Compound & Space group & Case & Method & Remark & Result \\
\hline
InGaZnO4 in the amorphous state & - & Zn atom (neighbours O at 1.98, 2.12, 2.14 and 2.20 Å; H at 1.64 Å; nearest metal Zn at 2.69 Å; 1.64 Å from the defect) at an O vacancy holding one H (charge -1; as H on metal; the missing O was bonded to 1 In, 1 Ga and 2 Zn; nearest metals Zn at 1.9 Å, Zn at 2.1 Å, In at 2.7 Å, Ga at 2.7 Å and Zn at 3.1 Å) & HSE06 ΔSCF on r2SCAN geometries & not checked against measurements; a learned potential made the glass; metals trap two of the electrons, and in HSE06 such forms are almost never as stable as charge +1; without the cell's charged background, about 0.2 eV higher per unit of positive charge & core-level Zn 2p binding-energy shift (relative to its element's mean in the defect-free film) -0.01 eV \\
alpha-arsenic selenide & - & Sn_Se, on the 4e site with 2 As neighbours at a mean 2.41 Å & r2SCAN+rVV10 with HSE06 band edges & a charge may not be stable & transition level above valence band (+2/+1) 0.73 eV; transition level below conduction band (+2/+1) 1.27 eV; transition level above valence band (+1/0) 0.74 eV; transition level below conduction band (+1/0) 1.25 eV; transition level above valence band (0/-1) 1.57 eV; transition level below conduction band (0/-1) 0.43 eV \\
4H-SiC(000-1) covered with H & - & reaction H(g) + H* → H2(g) (abstraction by a radical) at a surface C atom, 0.98 nm² cell & ωB97M-V//r2SCAN+rVV10 & not checked against measurements & adsorption energy before reaction (negative if bound) 0.09 eV; reaction energy (from the separated reactants to the separated products) -0.04 eV; reaction energy (from the separated reactants to the adsorbed products, before desorption) -0.12 eV; desorption energy of the gaseous product 0.08 eV \\
atomic N adsorbed on α-cristobalite SiO2(101) with 4.9 Si-CH3 per nm² & - & coverage 0.61 per nm², reacted: CH3N (with CH3 from the surface, on Si) & r2SCAN+rVV10 & not checked against measurements; other products may be lower & reactive adsorption energy from the gas (negative if exothermic) -3.69 eV \\
non-crystalline Ga-Zn oxide of metal composition Ga:Zn = 2:1 & - & Ga atom (bonded to 4 O; 2.62 Å from the defect) at interstitial H (charge -1; as a hydroxyl; nearest metals Ga at 2.4 Å, Ga at 2.4 Å, Ga at 2.5 Å, Ga at 2.5 Å and Ga at 2.6 Å) & r²SCAN & such values missed their lab check; a learned potential made the glass; metals trap two of the electrons, and in HSE06 such forms are almost never as stable as charge +1 & quadrupole coupling C_Q of ⁷¹Ga -14.7 MHz; field-gradient asymmetry η 0.65 \\
CuAl2 (copper dialuminide) & I4/mcm & unsupported 0.8-nm-thick nanosheet with (100) faces, made, 8 atomic layers, both faces Al-terminated and cut 1.09 Å above the next Al layer, with 3.5 F atoms/nm² adsorbed in an ordered layer on the top face, 300 K, current along [010] & RPBE on rescaled r2SCAN geometries & not checked against measurements & ballistic conductance per width (Fermi level shifted by -0.2 eV) 8.00 G₀/nm; ballistic conductance per width (Fermi level shifted by -0.1 eV) 7.87 G₀/nm; ballistic conductance per width (Fermi level shifted by +0.1 eV) 8.01 G₀/nm; ballistic conductance per width (Fermi level shifted by +0.2 eV) 7.45 G₀/nm \\
D022 tantalum trialuminide & - & - & optB88-vdW//rev-vdW-DF2 & - & harmonic enthalpy of formation at 298 K -0.316 eV/atom \\
gaseous IrS2 & - & name: iridium disulfide & PBE0-D3(BJ)//ωB97X-D3(BJ) & - & electronic energy of the quartet relative to the doublet 0.12 eV \\
Si (silicon) & - & Cl_Si, charge +2, spin 1/2, about C2v symmetry, nucleus: Si with 3 Si at 2.33 to 2.35 Å and 1 Cl at 2.47 Å, 4.42 Å from the atom with the most spin, mean of 2 alike & HSE & - & net spin on the atom (in its Voronoi cell) 0.070 electrons; net s spin on the atom (in its PAW sphere) 0.002 electrons; net p spin on the atom (in its PAW sphere) 0.025 electrons \\
graphite (0001) & - & one impact of a neutral 5 eV Ar atom, incident at 45° from the normal, on a line that passes 1.90 Å from C at the top and 1.47 Å from C at the top, slab at 0 K & r2SCAN molecular dynamics & not checked against measurements; one trajectory, not a mean & exit angle of the reflected Ar (from the normal) 58 degrees; scattering angle of the reflected Ar (from its incident direction) 77 degrees \\
monoclinic ZrO2 (P21/c) & - & clamped to the polar phase's (001) plane at +1% biaxial strain, in its own lowest orientation & LDA & not checked against measurements & shortest edge of the pseudocubic cell 5.066 Å; middle edge of the pseudocubic cell 5.192 Å; longest edge of the pseudocubic cell 5.266 Å \\
HfZrO4 (HZO) & Pc & Al_Hf-V_O associate, polar orthorhombic phase, Hf and Zr in alternate (001) planes, charge +2, spin 1/2, on the O site with 2 Hf and 2 Zr at a mean 2.19 Å, about C1 symmetry, nucleus: O with 1 Al at 1.96 Å, 1 Hf at 2.05 Å and 1 Zr at 2.19 Å, 2.39 Å from the atom with the most spin & HSE & - & principal ¹⁷O hyperfine value (smallest in size) -7.36 MHz; principal ¹⁷O hyperfine value (middle in size) -8.00 MHz; principal ¹⁷O hyperfine value (largest in size) -95.1 MHz; core-polarization part of the isotropic ¹⁷O hyperfine coupling 24.7 MHz \\